Hf0.5Zr0.5O2 (polar orthorhombic, No. 29) doped with Y and W on 12.5% and 6.25% of the cation sites respectively, unstressed, disorder represented by a single Hf13Zr13Y4W2O64 quasirandom cell / r²SCAN+rVV10 / mean Y charge state from Bader partitioning, positive for electron loss: 2.25 e / mean Hf charge state from Bader partitioning, positive for electron loss: 2.73 e / mean Zr charge state from Bader partitioning, positive for electron loss: 2.68 e / mean W charge state from Bader partitioning, positive for electron loss: 3.12 e / mean O charge state from Bader partitioning, positive for electron loss: -1.34 e
amorphous WO3 with 4.1 × 10¹⁴ OH/cm² (model of W native oxide), reaction Hf(MeCp)2Me2 → Hf(MeCp)2Me* + Me* (Hf(MeCp)2Me2 = dimethylbis(methylcyclopentadienyl)hafnium), 1.46 nm² of surface per supercell / r²SCAN+rVV10 (remark: this method missed its lab check on barriers; one patch of a glass that a learned potential made) / ΔE‡ (from the adsorbed state): 0.79 eV / ETS − E(separated reactants): -0.21 eV
SiH4 on clean β-Si3N4(10-10), coverage 0.76 per nm², reacted: split into SiH3 (on N) and H (on Si), 1 Si-H bond opened / r²SCAN+rVV10 (remark: not checked against measurements; other products may be lower) / reaction energy for chemisorption from the gas, with reaction at the surface (negative = exothermic): -3.73 eV
dissociative electron ionisation of an isolated VOBr3 molecule giving neutral VOBr2, Br⁺ and 2 outgoing electrons / ωB97M-V//ωB97X-D3(BJ) (remark: not checked against measurements; unsure, as CCSD(T) disagrees) / thermodynamic threshold energy at 0 K: 14.00 eV